Simulation summary

Zn₃Bi₄Sb₂ (zinc bismuth antimonide) (space group P-1) by r2SCAN+rVV10 → volume 27.5 Å3/atom
double perovskite NaCa₂IO₆ (011) by r2SCAN+rVV10 → EA (semi-local DFT) 1.40 eV, ionisation potential from a semi-local functional 5.24 eV